DFT results

HSE06 on r²SCAN+rVV10 geometries gives Ti-doped monoclinic ZrO2 (P21/c) with 12.5% of cation sites substituted (stress-free, one quasi-random Zr28Ti4O64 cell) (remark: not checked against measurements) a highest occupied state relative to that of the ferroelectric Pca2_1 phase (anion alignment) of 0.02 eV and a conduction-band-minimum shift from the polar Pca21 phase's value, anion-aligned of 0.03 eV.

HSE06 on r²SCAN+rVV10 geometries gives antipolar orthorhombic Pbca HfO2 with a tin cation fraction of 3.12% (stress-free, one quasi-random Hf31SnO64 cell) (remark: not checked against measurements) a highest occupied state relative to that of the ferroelectric Pca2_1 phase (anion alignment) of -0.12 eV and a conduction-band-minimum shift from the polar Pca21 phase's value, anion-aligned of -0.01 eV.

HSE06 on r²SCAN+rVV10 geometries gives O-deficient Sn-doped monoclinic HfO2 (P21/c), 6.25% of cations replaced by Sn and 3.12% of O sites vacant without charge compensation (stress-free, one quasi-random Hf30Sn2O62 cell) (remark: not checked against measurements) a highest occupied state relative to that of the ferroelectric Pca2_1 phase (anion alignment) of -0.18 eV and a conduction-band-minimum shift from the polar Pca21 phase's value, anion-aligned of 0.22 eV.

HSE06 on r²SCAN+rVV10 geometries predicts that HfO2 with the monoclinic P21/c structure and dual cation substitution by Al (12.5%) and Nb (12.5%) (stress-free, one quasi-random Hf24Al4Nb4O64 cell) (remark: not checked against measurements) has a highest occupied state relative to that of the ferroelectric Pca2_1 phase (anion alignment) of 0.05 eV and a conduction-band-minimum shift from the polar Pca21 phase's value, anion-aligned of -0.19 eV.

HSE06 on r²SCAN+rVV10 geometries predicts that HfO2 + 3.12 at.% Al + 3.12 at.% Nb (cation basis), orthorhombic Pbca, antipolar (stress-free, one quasi-random Hf30AlNbO64 cell) (remark: not checked against measurements) has a highest occupied state relative to that of the ferroelectric Pca2_1 phase (anion alignment) of -0.08 eV and a conduction-band-minimum shift from the polar Pca21 phase's value, anion-aligned of 0.03 eV.

HSE06 on r²SCAN+rVV10 geometries gives the tetragonal (P42/nmc) phase of Hf0.5Zr0.5O2 doped with Zn on 3.12% of cation sites, with 1.56% of the O sites vacant for charge compensation (stress-free, one quasi-random Zr16Hf15ZnO63 cell) (remark: not checked against measurements) a highest occupied state relative to that of the ferroelectric Pca2_1 phase (anion alignment) of -0.17 eV and a conduction-band-minimum shift from the polar Pca21 phase's value, anion-aligned of 0.38 eV.

HSE06 on r²SCAN+rVV10 geometries gives the P21/c monoclinic phase of HfO2 with Cd dopants at 3.12% of cation sites and charge-neutralizing O vacancies at 1.56% of sites (stress-free, one quasi-random Hf31CdO63 cell) (remark: not checked against measurements) a highest occupied state relative to that of the ferroelectric Pca2_1 phase (anion alignment) of -0.08 eV and a conduction-band-minimum shift from the polar Pca21 phase's value, anion-aligned of 0.36 eV.

HSE06 on r²SCAN+rVV10 geometries gives ZrO2 with the monoclinic P21/c structure and dual cation substitution by Lu (6.25%) and Nb (6.25%) (stress-free, one quasi-random Zr28Lu2Nb2O64 cell) (remark: not checked against measurements) a highest occupied state relative to that of the ferroelectric Pca2_1 phase (anion alignment) of -0.01 eV and a conduction-band-minimum shift from the polar Pca21 phase's value, anion-aligned of -0.10 eV.

HSE06 on r²SCAN+rVV10 geometries gives tetragonal (P42/nmc) ZrO2 co-doped with La on 6.25% and Al on 6.25% of the cation sites, with compensating vacancies on 3.12% of the O sites (stress-free, one quasi-random Zr28La2Al2O62 cell) (remark: not checked against measurements; the polar phase is strongly distorted; the tetragonal cell is distorted, and is tetragonal only on average) a highest occupied state relative to that of the ferroelectric Pca2_1 phase (anion alignment) of -0.14 eV and a conduction-band-minimum shift from the polar Pca21 phase's value, anion-aligned of 0.03 eV.

HSE06 on r²SCAN+rVV10 geometries gives monoclinic (P21/c) ZrO2 with Yb on 18.8% of the cation sites and compensating vacancies on 4.69% of the O sites (stress-free, one quasi-random Zr26Yb6O61 cell) (remark: not checked against measurements; the polar phase is strongly distorted; the monoclinic phase is strongly distorted; 4f levels left out) a highest occupied state relative to that of the ferroelectric Pca2_1 phase (anion alignment) of -0.09 eV and a conduction-band-minimum shift from the polar Pca21 phase's value, anion-aligned of 0.06 eV.

HSE06 on r²SCAN+rVV10 geometries gives the P21/c monoclinic phase of ZrO2 with Er dopants at 6.25% of cation sites and charge-neutralizing O vacancies at 1.56% of sites (stress-free, one quasi-random Zr30Er2O63 cell) (remark: not checked against measurements; 4f levels left out) a highest occupied state relative to that of the ferroelectric Pca2_1 phase (anion alignment) of 0.02 eV and a conduction-band-minimum shift from the polar Pca21 phase's value, anion-aligned of 0.28 eV.

HSE06 on r²SCAN+rVV10 geometries gives non-polar orthorhombic (Pbcn) HfO2 with uncompensated vacancies on 1.56% of the O sites (stress-free, Hf32O63 cell) (remark: not checked against measurements) a highest occupied state relative to that of the ferroelectric Pca2_1 phase (anion alignment) of 0.07 eV and a conduction-band-minimum shift from the polar Pca21 phase's value, anion-aligned of 0.17 eV.

HSE06 on r²SCAN+rVV10 geometries predicts that antipolar o-ZrO2 (Pbca) doped with 3.12 cat.% Y and with F on 1.56% of the anion sites (stress-free, one quasi-random Zr31YO63F cell) (remark: not checked against measurements) has a highest occupied state relative to that of the ferroelectric Pca2_1 phase (anion alignment) of -0.12 eV and a conduction-band-minimum shift from the polar Pca21 phase's value, anion-aligned of -0.18 eV.

HSE06 on r²SCAN+rVV10 geometries gives centrosymmetric orthorhombic (Pbcn) HfO2 with Si dopants on 6.25% of the metal sites (stress-free, one quasi-random Hf30Si2O64 cell) (remark: not checked against measurements) a highest occupied state relative to that of the ferroelectric Pca2_1 phase (anion alignment) of -0.24 eV and a conduction-band-minimum shift from the polar Pca21 phase's value, anion-aligned of -0.04 eV.

HSE06 on r²SCAN+rVV10 geometries predicts that ZrO2 with the monoclinic P21/c structure and dual cation substitution by Ga (3.12%) and Ta (3.12%) (stress-free, one quasi-random Zr30GaTaO64 cell) (remark: not checked against measurements) has a highest occupied state relative to that of the ferroelectric Pca2_1 phase (anion alignment) of 0.00 eV and a conduction-band-minimum shift from the polar Pca21 phase's value, anion-aligned of -0.13 eV.

HSE06 on r²SCAN+rVV10 geometries gives Ti-doped monoclinic ZrO2 (P21/c) with 9.38% of cation sites substituted (stress-free, one quasi-random Zr29Ti3O64 cell) (remark: not checked against measurements) a highest occupied state relative to that of the ferroelectric Pca2_1 phase (anion alignment) of 0.03 eV and a conduction-band-minimum shift from the polar Pca21 phase's value, anion-aligned of -0.05 eV.